Computed values

ScHf4N4 (I4/m) by HSE06 => volume 12.9 Å³/atom
stannite Cu2HgSnTe4 by optPBE-vdW => volume 31.8 Å³/atom